DFT results

We ran DFT (r2SCAN) on Ag2CaCl4 [C2/m] and found that its average nearest-neighbor distance at the 4-coordinate Ag site is 2.640 Å.
We ran DFT (PBEsol) on HfAg2Sr2Se5 [C2/m, No. 12] and found that its average nearest-neighbor distance at the 4-coordinate Ag site is 2.677 Å.
We ran hybrid DFT (HSE06) on ZnAg2SiS2Se2 [C2, No. 5] and found that its average nearest-neighbor distance at the 4-coordinate Ag site is 2.611 Å.